Simulation summary

r²SCAN+rVV10 gives SnBrCl (No. 62) a Sn RMS displacement per axis at 0 K of 0.050 angstrom, a Br RMS displacement per axis at 0 K of 0.054 angstrom and a Cl RMS displacement per axis at 0 K of 0.062 angstrom.

DFT-r2SCAN gives LaIn(AsO4)2 (No. 82) an rms vibrational amplitude of oxygen in the c direction at 298 K of 0.103 angstrom and a root mean square atomic displacement (O, ⊥ c, 298 K) of 0.090 angstrom.

DFT-r2SCAN predicts that BaCaAs2O7 (No. 2) has an εs of 10.

r²SCAN with spin–orbit coupling gives n-type conduction in Ag2InAlTe4 (No. 82) a S at carrier concentration 1e+18 cm⁻³ and T = 900 K of -408 uV/K, a S at carrier concentration 1e+19 cm⁻³ and T = 900 K of -234 uV/K and a S at carrier concentration 1e+20 cm⁻³ and T = 900 K of -136 uV/K.

HSE06 with spin–orbit coupling predicts that Cs2P3 (No. 69) has a carrier concentration n = p in the undoped material at 900 K of 3.2e+16 per cm³.

DFT-r2SCAN gives Ta3S2 (No. 39) (at 300 K) (remark: metallic, and in good metals electrons carry most of the heat; the lattice part leaves out scattering by electrons, so may be too high) a κL of 13 W/m-K, an isotope-pure lattice thermal conductivity (LTC) of 13 W/m-K, a κph with boundary scattering for 100 nm grains of 6.6 W/m-K, a lattice thermal diffusivity of 6.5 mm²/s, an isochoric volumetric heat capacity of 2.04 MJ/(m³ K) and a heat-capacity-weighted anharmonic linewidth-to-frequency ratio in percent of 0.32.

r²SCAN+rVV10 predicts that TiSb3S8 (No. 166) has a lattice vibrational free energy at 50 K of 36 meV per atom, a lattice vibrational free energy at 100 K of 32 meV per atom, a lattice vibrational free energy at 200 K of 15 meV per atom, a lattice vibrational free energy at 298 K of -12 meV per atom, a lattice vibrational free energy at 600 K of -138 meV per atom and a lattice vibrational free energy at 1000 K of -363 meV per atom.

r²SCAN+U gives Sr4FeRuO8 (Cmmm) (at 600 K) a phonon frequency below which 50% of the heat is carried of 66 cm-1 and a phonon frequency below which 90% of the heat is carried of 317 cm-1.